Calculated properties

crystal, symmetry, method, remark, electron effective mass m* [m_e]
In5P2As2Sb, Cm, r2SCAN+D3(BJ)-ATM, doubtful: the gap is so narrow that the bands may be inverted, 0.03